Computed values

- CdS [R3m]: HSE electronic permittivity 5.11, refractive index 2.26, birefringence 0.011, reflectance below the gap 0.149, electronic polarisability 6.91 Å³ per formula unit; vs observed: CdS (P63mc): electronic permittivity = 5.27 (298 K); CdS (hexagonal, P63mc): size of the birefringence = 0.023 (at 589 nm); CdS (phase not stated): refractive index = 2.5 (average over directions)
- La3BiSn4O14 [R-3m]: HSE electronic permittivity 4.26, refractive index 2.06, birefringence 0.019, reflectance below the gap 0.121, electronic polarisability 38.1 Å³ per formula unit
- CuNiFe4O8 [C2/m]: r2SCAN+U and HSE06 electronic permittivity 5.43, ionic permittivity 8.63, refractive index 2.33, birefringence 0.087, reflectance below the gap 0.159, electronic polarisability 20.9 Å³ per formula unit
- Bi2OSe2 [Cmc2_1]: HSE electronic permittivity 11.7, refractive index 3.42, birefringence 0.450, reflectance below the gap 0.299, electronic polarisability 22.8 Å³ per formula unit
- Cs3NaPb4 [Cmcm]: r²SCAN electronic permittivity 9.27, ionic permittivity 4.82, refractive index 3.05, birefringence 0.610, reflectance below the gap 0.256, electronic polarisability 63.5 Å³ per formula unit
- Mg2PN3 [Cmc21]: HSE electronic permittivity 3.90, refractive index 1.97, birefringence 0.027, reflectance below the gap 0.107, electronic polarisability 7.59 Å³ per formula unit
- Sr3Si4P6 [P2_1/m]: r²SCAN (remark: has imaginary modes) electronic permittivity 8.44, refractive index 2.91, birefringence 0.177, reflectance below the gap 0.238, electronic polarisability 50.0 Å³ per formula unit, highest polar longitudinal frequency 517 cm-1
- C20H18F4N2NiO6 [P-1]: r2SCAN+rVV10 and HSE06 electronic permittivity 2.53, ionic permittivity 0.77, refractive index 1.59, birefringence 0.220, reflectance below the gap 0.052, electronic polarisability 40.4 Å³ per formula unit